{"formula": "single Cu adatom on W(110) with Sb in a quarter of its top layer", "xc": "r2SCAN+rVV10", "remark": "the added element's arrangement is assumed", "closest W separation at the energetically most favourable adsorption site [Å]": 2.56, "z_ad − z_top(clean) at the lowest-energy site [Å]": 0.83, "Bader charge at the lowest-energy site [e]": -0.23, "abs(m_s) of the adatom from Hirshfeld partitioning, lowest-energy adsorption site [Bohr magnetons]": 0.00}